Simulation summary

Within r2SCAN meta-GGA, YbNi₂Si₂ in I4/mmm, #139 (+1.5% biaxial strain in (100), no Poisson relaxation) is found to have a lowest optical phonon frequency at Γ (imaginary shown as negative) of 123.0 1/cm.
LiRhPdZn in F4̄3m, #216 was studied in LDA (VWN), where its theoretical band gap equals 0.00 eV.
Within HSE06 hybrid DFT, Cu₂Al₃ in P3̄m1, #164 (remark: without LO-TO splitting) is found to have a highest-frequency Γ mode without LO–TO splitting of 354 1/cm.
Within r2SCAN meta-GGA, elpasolite-type Cs₂NaAlF₆ (ε_biax = +2% in the (001) plane) is found to have an E_strained − E_unstrained of 1.663 meV atom⁻¹ and a mean in-plane stress σ∥ (positive = tensile) of 0.831 GPa.